Compound; Symmetry; Functional; ΔE_f [eV/atom]
tetragonal Ag12 Cu1 In3; P4/mmm, tetragonal; SevenNet-l3i5 (machine-learned potential); -0.01